formula, symmetry, system, functional, result
Rb2CdSe2O6, R-3m, -, LDA, static relative permittivity 8.1
Ga2AlAs2Sb, Cm, -0.75% uniaxial strain along [001], PET-OMAD-S+D3(BJ) (machine-learned potential), atomic volume 23.8 Å³ per atom
K3AgCr2O8, P-3m1, -, r2SCAN, calculated Eg 2.26 eV
lanthanum lutetium oxide (LaLuO3), P-3m1, -, MACE-MPA-0+D3(BJ) (machine-learned potential), lowest zone-center optical phonon frequency (negative if imaginary) 59.11 cm-1